Simulation summary

LDA run on ordered Ga0.5Al0.5S in P-6m2 finished: static permittivity = 9
r2SCAN run on gamma-germanium nitride in Fd-3m finished: static permittivity = 15 [experiment: Ge3N4 (phase not stated): static permittivity 6.5 (film)]
PBEsol run on Cs2Na2SeTe in P4mm finished: static permittivity = 9
r2SCAN run on scandium vanadate (ScVO4) in Cmcm finished: static permittivity = 13
PBEsol run on Na2PtS2 in Immm finished: static permittivity = 14
PBEsol run on wurtzite ZnSe in P63mc, -1.5% biaxial strain in the (10-10) plane finished: static permittivity = 10 [experiment: unstrained ZnSe (F-43m): static permittivity 8.7]
r2SCAN run on Sc4GeO8 in C2/m finished: static permittivity = 15
r2SCAN run on rhombohedral perovskite lanthanum aluminate, +2.25% shear deformation between [1-100] and [11-20] finished: static permittivity = 26 [experiment: unstrained LaAlO3 (R-3c): static permittivity 24 (single crystal, 300 K, at 10 GHz)]
r2SCAN run on K3GaP2O8 in C2/m finished: static permittivity = 9
r2SCAN run on Na3In3SeS5 in P31m finished: static permittivity = 14
r2SCAN+D3(BJ)-ATM run on ordered Ba0.5Ca0.5O in P63/mmc finished: static permittivity = 18
r2SCAN run on K2CaPbO4 in P2/m finished: static permittivity = 12
r2SCAN+D3(BJ)-ATM run on LaAgOSe in P4/nmm, +2% axial strain in the [001] direction finished: static permittivity = 21
PBEsol run on ScBiV2O8 in I-4m2 finished: static permittivity = 23
r2SCAN run on CdMgZnTe3 in Cc finished: static permittivity = 9
r2SCAN run on Y2ScInN4 in Cmmm, P = 4 GPa (remark: doubtful) finished: static permittivity = 71
r2SCAN run on wurtz-stannite Cu2CdSiS4, +1.5% axial strain in the [010] direction finished: static permittivity = 9
PBEsol run on ordered Hg0.25Zn0.75S in Cm (remark: doubtful) finished: static permittivity = 11
PBEsol run on Pb4ZnS5 in I4 (remark: doubtful) finished: static permittivity = 69
r2SCAN run on LiMgH3 in R3c, +0.75% shear strain between [11-20] and [1-100] finished: static permittivity = 10
PBEsol run on GaAsS4 in I-4, P = 1.5 GPa finished: static permittivity = 11
PBEsol run on BaSr3AsSbBr2 in Pm (remark: doubtful) finished: static permittivity = 14
r2SCAN+D3(BJ) run on Ac2SeSBr2 in P-4m2, +1.5% biaxial strain in the (001) plane, other dimensions held finished: static permittivity = 13
PBEsol run on ordered AgTe0.25S1.75 in P1 (remark: doubtful) finished: static permittivity = 14
PBEsol run on GaAl2N2As in P21 finished: static permittivity = 14
r2SCAN run on zircon-type bismuth vanadate, biaxial ε_∥ = +0.8%, (001) plane finished: static permittivity = 67 [experiment: unstrained BiVO4 (monoclinic scheelite): static permittivity 68 (ceramic, at microwave frequency)]
r2SCAN run on BeZnGe2N4 in I-4, at 1.5 GPa finished: static permittivity = 10
PBEsol run on tin carbide (SnC) in R3m (remark: doubtful) finished: static permittivity = 14
r2SCAN run on YSF in Pnma finished: static permittivity = 11
PBEsol run on SnPbAuBr7 in P1 (remark: doubtful) finished: static permittivity = 22
r2SCAN run on Ga2SiTe in I-42d (remark: doubtful) finished: static permittivity = 15
r2SCAN run on CdZn2Te3 in Cc, biaxial ε_∥ = -1.5%, (001) plane finished: static permittivity = 10